Calculated properties

Calculations on a nearest-neighbor N$_{i}$–O$_{i}$ pair in 4H-silicon carbide (4H structure, charge state +1, at the carbon site coordinated by 4 silicon atoms at 1.89 Å) with DFT (r2SCAN) (remark: such values missed their lab check) yield a C 1s ΔBE (initial state, defective minus perfect crystal, 2-atom average at 3.4 Å from the defect center) of 0.30 eV and an initial-state chemical shift of the carbon 1s binding energy for one atom 3.9 Å from the centre of the defect, referenced to the perfect lattice of 0.68 eV.